Calculated properties

We ran r²SCAN on Mo at the Σ9 symmetric tilt GB in fcc Ir with boundary plane (221) and tilt axis [1-10] (substituting for Ir, 2.25 solute atoms per nm²) and found that its nearest-neighbor Mo-Ir distance (shortest) is 2.64 Å, its Bader partial charge on the Mo solute is 1.25 e and its solute-induced expansion normal to the boundary (relative to the clean boundary) is 0.01 Å.